Q: What does PBE0-D3(BJ) on r²SCAN+rVV10 geometries give for the reaction Hf-O + H2O → Hf-OH + H-O of one molecule with one Hf-O bond in amorphous-phase HfSiO4 (lowest among the bonds of this kind examined) (remark: the same calculation in r2SCAN+rVV10 missed its lab check on reaction energies; a learned potential made the glass; the search is unsure in glasses with a metal; the attacked bond doesn't fully break)?
A: The E(product) − E(empty glass) − E(free molecule) is -1.63 eV.

Task: estimate the PBE0-D3(BJ)//ωB97X-D3(BJ) result for the gas-phase dissociative electron attachment e⁻ + Nb(NtBu)F2 → Nb(NtBu)F⁻ + F (remark: not checked against measurements; a ground state's spin is unsure).
Answer: 0 K thermochemical threshold energy 5.06 eV